Calculations on Ba2GdCu3O6 (P4/mmm) with r2SCAN meta-GGA yield a density of 6.72 g/cm³, an energy above competing phases of -22 meV/atom and a cohesive energy of 5.18 eV/atom.

Calculations on LiFeIn4O8 (F-43m) with r2SCAN+U yield a density of 6.12 g/cm³.

With r2SCAN+rVV10, we obtain for Li4Ag2In (C2/m) a density of 5.00 g/cm³, an energy above competing phases of 27 meV/atom, a cohesive energy of 2.41 eV/atom and a states at Fermi level of 0.35 per eV per atom.

With r2SCAN+rVV10, we obtain for BaHgS2 (Pmc21) a density of 5.91 g/cm³, an energy above competing phases of 19 meV/atom and a cohesive energy of 3.66 eV/atom. When it is measured, the density is 5.92 g/cm³ (measured density).

Calculations on molybdenum mononitride (P6_3/mmc) with DFT (PBEsol) yield a density of 7.34 g/cm³ and a states at Fermi level of 0.60 per eV per atom. When MoN (phase not stated) is measured, the density is 9180 kg/m³.

With r2SCAN+U, we obtain for CuFeOF3 (C2) a density of 4.75 g/cm³ and an energy above competing phases of 57 meV/atom.

With LAK, we obtain for Li4BeP2 (P-4m2) a density of 1.84 g/cm³ and an energy above competing phases of 171 meV/atom.

Calculations on VSBr3 (P2/c) with r2SCAN+U+rVV10 yield a density of 4.03 g/cm³ and an energy above competing phases of 155 meV/atom.

With r2SCAN meta-GGA, we obtain for Ba2Pd (Pnma) a density of 4.87 g/cm³, a cohesive energy of 3.15 eV/atom and a states at Fermi level of 0.57 per eV per atom.

With r2SCAN meta-GGA, we obtain for Sr3Fe8Ge2As6 (Cmm2) a density of 5.50 g/cm³, a cohesive energy of 3.96 eV/atom and a states at Fermi level of 0.405 per eV per atom.

Calculations on Li2ZnCl4 (Fd-3m) with r2SCAN+rVV10 yield a density of 2.73 g/cm³, an energy above competing phases of -7 meV/atom and a cohesive energy of 3.28 eV/atom.

With r2SCAN+U, we obtain for NiSeO4 (Cmcm) a density of 4.77 g/cm³ and an energy above competing phases of -93 meV/atom. In experiments on NiSeO4 (Cmcm), the density is 4.808 g/cm³ (NiSO4 type, 298 K, X-ray density, X-ray powder diffraction).